[LAK on r2SCAN geometries] amorphous gallium-zinc oxide (2:1 Ga:Zn), O atom (bonded to 3 Ga at 1.85 to 1.96 Å), defect-free quenched configuration #6 (remark: such values missed their lab check; a learned potential made the glass): ¹⁷O C_Q = 4.08 MHz
[LAK on r2SCAN geometries] amorphous oxide with a metal composition of In:Ga:Zn = 1:1:2, O atom (bonded to 1 Ga and 2 Zn; 2.70 Å from the defect) at an O vacancy (charge 0; the missing O was bonded to 2 Ga and 1 Zn; nearest metals Ga at 1.5 Å, Ga at 1.7 Å, Zn at 2.0 Å, Zn at 3.5 Å and Ga at 3.6 Å) (remark: such values missed their lab check; a learned potential made the glass; the sign means little, as η is near 1): ¹⁷O C_Q = 3.33 MHz
[LAK on r2SCAN geometries] amorphous oxide with a metal composition of In:Ga:Zn = 3:1:1, O atom (bonded to 3 In and 1 Zn; 2.34 Å from the defect) at an O vacancy holding one H (charge +1; as H on metal; the missing O was bonded to 2 In, 1 Ga and 1 Zn; nearest metals Ga at 1.8 Å, Zn at 2.3 Å, In at 2.6 Å, In at 2.9 Å and In at 3.1 Å) (remark: such values missed their lab check; a learned potential made the glass): ¹⁷O C_Q = 3.92 MHz
[HSE06 on r2SCAN geometries] amorphous In-Ga oxide (In:Ga = 3:1), O atom (bonded to 2 In and 1 Ga; 3.26 Å from the defect) at an O vacancy holding one H (charge +1; as H on metal; the missing O was bonded to 2 In and 2 Ga; nearest metals Ga at 1.9 Å, In at 2.3 Å, Ga at 2.4 Å, In at 2.5 Å and Ga at 3.4 Å) (remark: such values missed their lab check; a learned potential made the glass; the structure isn't a minimum in HSE06; includes a lasting rearrangement of the glass): ¹⁷O C_Q = 6.67 MHz